Simulation summary

MgCd$_3$S$_2$TeSe [Pm] by PET-OMat-S (machine-learned potential) → lowest zone-centre optic mode frequency (negative when imaginary) 30.60 cm⁻¹
Re$_5$Fe [Cmmm] by PET-OMat-S (machine-learned potential) → lowest zone-centre optic mode frequency (negative when imaginary) 91.53 cm⁻¹